r2SCAN molecular dynamics predicts that the recoil ejection of ZnCl2 from the surface of reconstructed a-InGaZnO4 surface with OH, further modified with 6.9 HCl per nm² (1.16 nm² cell, 0 K, one simulation of a 2.843 eV kick along the outward normal to the whole ZnCl2 unit, which is anchored by 2 Zn-Cl bonds and whose Zn sits 2.13 Å below the top atom) (remark: may be off, as the trajectory didn't conserve energy well; a learned potential made the glass) has a rise of the ZnCl2 (at 343.3 fs) of 3.51 Å.